At the r2SCAN+rVV10 level, KAlSnS4 (I-4, No. 82) shows an in-plane (ab) hole effective mass of 5.4 m_0 and a hole mass parallel to the c-axis of 4.2 m_0.
At the r2SCAN+rVV10 level, Cs4Al2S5 (P-1, No. 2) shows a hole effective mass mh* at 14° to the [1−10] axis of 4.3 m_0, an effective hole mass along a direction tilted 6° from the c axis of 7.3 m_0 and a hole effective mass mh* at 17° to the [110] axis of 38 m_0.
At the r2SCAN meta-GGA level, K3NaTc2O8 (C2/m) shows a hole effective mass along the b axis of 3.3 m_0 and a hole eff. mass (a direction) of 4.0 m_0.
According to r2SCAN+rVV10, Gd4OsBr4 (C2/c, No. 15) has a hole mass parallel to the c-axis of 0.68 m_0, a hole eff. mass (a direction) of 23 m_0 and a hole effective mass along the b axis of 24 m_0.
According to r2SCAN+rVV10, AgGa2Te3I (Cm) has a hole effective mass along the b axis of 0.22 m_0, a hole mass parallel to the c-axis of 1.3 m_0 and a hole effective mass perpendicular to the bc plane of 22 m_0.
At the r2SCAN meta-GGA level, silicon(IV) oxide (SiO2) (I-42d, No. 122) shows an in-plane (ab) hole effective mass of 4.8 m_0 and a hole mass parallel to the c-axis of 3.7 m_0.
According to r2SCAN+rVV10, CdC4O4·2H2O (P21/c, No. 14) has an effective mass of holes at 5° to the a-axis of 1.7 m_0, a hole effective mass along the b axis of 2.5 m_0 and a hole mass 5° off the ab-plane normal of 14 m_0.
According to r2SCAN+rVV10, ZnIn3AsTe4 (P1, No. 1) has an effective hole mass along a direction tilted 11° from the c axis of 0.43 m_0, a hole mass 19° off the bc-plane normal of 0.49 m_0 and a hole effective mass mh* at 20° from [010] of 0.90 m_0.